r²SCAN+rVV10 run on bare β-Ga2O3(010), ligand transfer O* + BBr3 → O-BBr2* + Br*, which hands Br to a top Ga atom (originally bonded to 3 O), 1.37 nm² cell (remark: not checked against measurements; no saddle was found; the barrier from the intact adsorbed state is unknown; the surface is metastable, as it has a lower form) finished: activation barrier (from the start of the path) = 0.00 eV
HISS run on 4H-SiC (P63mc), Au on Si's site, on the hexagonal site of Si, net spin 2 μB at charge -1 and 1 μB at charge -2 (remark: such values missed their lab check) finished: emission width at 0 K (electron capture at charge -1) = 0.31 eV, emission width at 0 K (hole capture at charge -2) = 0.31 eV
PBE0-D3(BJ)//ωB97X-D3(BJ) run on gas-phase ion-pair formation e⁻ + TaO(OMe) → TaO⁻ + OCH3⁺ (rearranged) + e⁻ (remark: not checked against measurements) finished: thermochemical threshold energy at 0 K = 10.99 eV
ωB97M-V//ωB97X-D3(BJ) run on gaseous Al(NMe2)3, name: tris(dimethylamido)aluminium finished: vertical ionization energy = 7.92 eV
RPBE//r²SCAN+rVV10 run on clean tungsten (110) surface, inhibitor layer of benzotriazole (bound by benzotriazole → C6H5N3*), lateral cell area: 1.48 nm² (remark: r2SCAN+rVV10 missed its lab check on layers' densities and losses; sensitive to the site) finished: reaction energy per added molecule (from 0 to 0.7 per nm²) = -3.11 eV, reaction energy per added molecule (from 0.7 to 1.3 per nm²) = -3.16 eV, reaction energy per added molecule (from 1.3 to 2 per nm²) = -2.02 eV, reaction energy per added molecule (from 2 to 2.7 per nm²) = -1.05 eV
RPBE//rev-vdW-DF2 run on reaction of MoI* with H* forming Mo* and HI* on Mo(110) (remark: this method puts whole depositions too far uphill) finished: reaction energy (each species adsorbed separately) = 2.22 eV
B2GP-PLYP-D3(BJ)//ωB97X-D3(BJ) run on gas-phase dissociative electron attachment e⁻ + PH(OMe) → PH⁻ + OCH3 (remark: not checked against measurements) finished: thermochemical threshold energy at 0 K = 2.42 eV
r²SCAN+rVV10 run on InF3 (01-12), reaction InH2* + F* + H2(g) → InH3* + HF(g) at a top In atom (originally bonded to 6 F), lateral cell area of 1.17 nm² (remark: not checked against measurements; a state may be metastable) finished: reaction energy of the ligand's uptake = 1.17 eV
transition-state theory on rev-vdW-DF2//r²SCAN+rVV10 (no better than guessing on published processes) run on bare Ru(0001) versus AlN(0001), with NH2 on three in four of the top Al atoms and NH3 on the rest, initial uptake of bis(ethylcyclopentadienyl)ruthenium after the inhibitor aniline (100 Pa; a full layer wherever it stays), precursor at 10 Pa (remark: this method missed its lab check on sticking probabilities; first steps on ideal surfaces, not a film's selectivity; this approach missed its lab check on selectivity; uptake on AlN may be too low; uptake on Ru(0001) may be too high) finished: log10 of the uptake rate on Ru(0001) over that on AlN (150 °C) = 37.0, log10 of the uptake rate on Ru(0001) over that on AlN (250 °C) = 30.8, log10 of the uptake rate on Ru(0001) over that on AlN (350 °C) = 26.4
rev-vdW-DF2 run on SiO* + * → O* + Si* on Rh(211), with * a surface site (remark: this method missed its lab check) finished: activation barrier from the adsorbed reactant = 1.31 eV, energy of the transition state relative to the gas-phase reactant = -2.62 eV
HSE06 on r²SCAN geometries run on Sn-substituted 4H-SiC (P63mc, dopant concentration 7.6×10²⁰ cm⁻³, 1.56% of Si positions), r2SCAN cell dimensions of the dopant-free crystal, periodic neutral dopants, h site 4-fold coordinated by C, local point group 3m, spin-orbit effects excluded (remark: not checked against measurements; another form is close in energy, and other methods may prefer it) finished: dopant scattering potential for electrons (rms matrix element times cell volume, between states 1.18 Å⁻¹ apart and 0.00 eV from the band edge) = 10 eV Å³
LDA run on polar orthorhombic (Pca21) HfO2 with Y on 6.25% of the cation sites and compensating vacancies on 1.56% of the O sites, with the dopants filling adjacent cation planes in turn, normal to the polar phase's c axis, stress-free, Hf30Y2O63 cell, single domain, axis 1 the long one and 3 along the polarization as counted from fluorite (remark: not checked against measurements) finished: elastic constant C11 = 413 GPa, elastic constant C22 = 401 GPa, elastic constant C33 = 388 GPa, elastic constant C23 = 137 GPa, elastic constant C13 = 133 GPa, elastic constant C12 = 170 GPa